First-principles data

DFT-r2SCAN predicts that VRuAs in F-43m has a net magnetic moment μ of 0.00 μ_B/atom.